Simulation summary

amorphous InGaZnO4 (cooled at 270 K/ps), O atom (bonded to 2 In, 1 Ga and 1 Zn; 3.48 Å from the defect) at interstitial H (charge -1; as H on metal; nearest metals Zn at 1.6 Å, In at 1.8 Å, Ga at 2.5 Å, Zn at 3.0 Å and In at 3.2 Å) by DFT-r2SCAN (remark: not checked against measurements; a learned potential made the glass; usually not the lowest form at this charge; without the cell's charged background, about 0.2 eV higher per unit of positive charge; with the core hole its sign may differ) -> initial-state O 1s binding-energy shift (relative to its element's mean in the defect-free film) -0.25 eV, initial-state O 1s binding-energy shift (relative to the same atom without the defect) -0.06 eV